Simulation summary

In2Pd2RuMg3Ge (Amm2) by DFT (r2SCAN) → mass per unit volume 7.205 g/cm³, average nearest-neighbor distance 2.674 Å, unit cell dimension a 3.249 Å, unit-cell parameter b 13.01 Å, lattice constant c 7.514 Å, mean separation ⟨d⟩ between germanium and its 4 closest neighbors 2.555 Å
SnBe2SiSbAs3 (P1) by DFT (r2SCAN) → mass per unit volume 4.831 g/cm³, average nearest-neighbor distance 2.344 Å, unit cell dimension a 5.597 Å, unit-cell parameter b 5.604 Å, lattice constant c 6.852 Å, mean separation ⟨d⟩ between arsenic and its 4 closest neighbors 2.397 Å
Sr3As2P (P-62m) by hybrid DFT (HSE06) → mass per unit volume 4.099 g/cm³, average nearest-neighbor distance 2.784 Å, unit cell dimension a 8.217 Å, lattice constant c 6.148 Å, mean separation ⟨d⟩ between strontium and its 6 closest neighbors 3.163 Å
Al2IrCd (Cmcm) by DFT (r2SCAN) → mass per unit volume 8.577 g/cm³, average nearest-neighbor distance 2.585 Å, unit cell dimension a 3.777 Å, unit-cell parameter b 9.715 Å, lattice constant c 7.567 Å, mean separation ⟨d⟩ between aluminum and its 12 closest neighbors 2.916 Å
Al6N2P3As (Cm) by DFT (r2SCAN) → mass per unit volume 2.955 g/cm³, average nearest-neighbor distance 2.101 Å, unit cell dimension a 6.243 Å, unit-cell parameter b 10.84 Å, lattice constant c 6.280 Å, β (conventional cell) 109.0 °
Ga2Ag2S3O (C2) by hybrid DFT (HSE06) → mass per unit volume 4.952 g/cm³, average nearest-neighbor distance 2.181 Å, unit cell dimension a 11.05 Å, unit-cell parameter b 5.793 Å, lattice constant c 5.514 Å, β (conventional cell) 117.4 °
Hg2Zn2BeTe5 (P1) by hybrid DFT (HSE06) → mass per unit volume 6.590 g/cm³, average nearest-neighbor distance 2.589 Å, unit cell dimension a 6.208 Å, unit-cell parameter b 7.573 Å, lattice constant c 7.589 Å, mean separation ⟨d⟩ between zinc and its 4 closest neighbors 2.667 Å
FeCoPt4Ni3 (Cm) by DFT-PBEsol → mass per unit volume 15.52 g/cm³, average nearest-neighbor distance 2.555 Å, unit cell dimension a 8.186 Å, unit-cell parameter b 3.734 Å, lattice constant c 7.835 Å, β (conventional cell) 106.8 °
AgLiF2 (P4/mmm) by DFT (r2SCAN) → mass per unit volume 4.865 g/cm³, average nearest-neighbor distance 2.348 Å, mean separation ⟨d⟩ between lithium and its 6 closest neighbors 2.354 Å, mean separation ⟨d⟩ between silver and its 6 closest neighbors 2.354 Å
Sn2Fe3MnF12 (C2) by DFT-PBEsol → mass per unit volume 4.451 g/cm³, average nearest-neighbor distance 2.066 Å, unit cell dimension a 11.66 Å, unit-cell parameter b 9.073 Å, lattice constant c 5.379 Å, β (conventional cell) 115.6 °
Pt4Cd4SiGe3 (Pm) by DFT (r2SCAN) → mass per unit volume 11.54 g/cm³, average nearest-neighbor distance 2.626 Å, unit cell dimension a 6.758 Å, unit-cell parameter b 3.871 Å, lattice constant c 8.119 Å, β (conventional cell) 90.37 °
CsKNaI3 (C2/m) by DFT (r2SCAN) → mass per unit volume 3.543 g/cm³, average nearest-neighbor distance 3.448 Å, unit cell dimension a 26.44 Å, unit-cell parameter b 4.978 Å, lattice constant c 8.675 Å, β (conventional cell) 109.0 °
TiP4 (C2/c) by DFT (r2SCAN) → mass per unit volume 3.318 g/cm³, average nearest-neighbor distance 2.260 Å, unit cell dimension a 5.373 Å, unit-cell parameter b 11.33 Å, lattice constant c 6.091 Å, β (conventional cell) 111.9 °
Sr3CaS2Cl4 (Pm) by r2SCAN+D3(BJ) → mass per unit volume 2.954 g/cm³, average nearest-neighbor distance 2.834 Å, unit cell dimension a 7.373 Å, unit-cell parameter b 4.250 Å, lattice constant c 9.462 Å, β (conventional cell) 105.3 °
In4Zn2Se7S (Pm) by rev-vdW-DF2 → mass per unit volume 5.317 g/cm³, average nearest-neighbor distance 2.560 Å, unit cell dimension a 7.015 Å, unit-cell parameter b 4.053 Å, lattice constant c 13.12 Å, β (conventional cell) 100.2 °
V6CuAg3 (Amm2) by DFT (r2SCAN) → mass per unit volume 8.033 g/cm³, average nearest-neighbor distance 2.599 Å, unit cell dimension a 4.307 Å, unit-cell parameter b 4.308 Å, lattice constant c 15.44 Å, mean separation ⟨d⟩ between copper and its 14 closest neighbors 2.876 Å
PbCd3SnTe5 (Cm) by DFT (r2SCAN) → mass per unit volume 7.151 g/cm³, average nearest-neighbor distance 3.038 Å, unit cell dimension a 13.85 Å, unit-cell parameter b 6.285 Å, lattice constant c 9.783 Å, β (conventional cell) 134.8 °
Al2Au2YSr (Pmn2_1) by DFT (r2SCAN) → mass per unit volume 7.816 g/cm³, average nearest-neighbor distance 2.801 Å, unit cell dimension a 4.548 Å, unit-cell parameter b 7.491 Å, lattice constant c 7.788 Å, mean separation ⟨d⟩ between strontium and its 16 closest neighbors 3.423 Å
TaNb3S8 (R-3m) by r2SCAN+D3(BJ) → mass per unit volume 5.001 g/cm³, average nearest-neighbor distance 2.465 Å, unit cell dimension a 6.740 Å, lattice constant c 18.14 Å, mean separation ⟨d⟩ between tantalum and its 6 closest neighbors 2.459 Å, mean separation ⟨d⟩ between niobium and its 6 closest neighbors 2.474 Å
Pt3NiS4 (Fmmm) by DFT (r2SCAN) → mass per unit volume 8.937 g/cm³, average nearest-neighbor distance 2.255 Å, unit cell dimension a 6.794 Å, unit-cell parameter b 6.985 Å, lattice constant c 12.10 Å, mean separation ⟨d⟩ between platinum and its 4 closest neighbors 2.317 Å
GaIn2Al3Se6 (Cm) by HSE06+D3 → mass per unit volume 4.407 g/cm³, average nearest-neighbor distance 2.461 Å, unit cell dimension a 19.93 Å, unit-cell parameter b 3.820 Å, lattice constant c 8.755 Å, β (conventional cell) 105.1 °
Ni2ZrSi6 (Immm) by DFT (r2SCAN) → mass per unit volume 4.715 g/cm³, average nearest-neighbor distance 2.406 Å, mean separation ⟨d⟩ between zirconium and its 8 closest neighbors 2.752 Å
C14N2H6SeS (P1) by r2SCAN+D3(BJ) → mass per unit volume 1.906 g/cm³, average nearest-neighbor distance 1.254 Å, mean separation ⟨d⟩ between sulfur and its 2 closest neighbors 1.744 Å, mean separation ⟨d⟩ between selenium and its 2 closest neighbors 1.889 Å
WMoCo10Si8 (I4/mmm) by DFT-PBEsol → mass per unit volume 8.392 g/cm³, average nearest-neighbor distance 2.380 Å, unit cell dimension a 3.793 Å, lattice constant c 30.08 Å, mean separation ⟨d⟩ between tungsten and its 12 closest neighbors 2.668 Å, mean separation ⟨d⟩ between molybdenum and its 12 closest neighbors 2.668 Å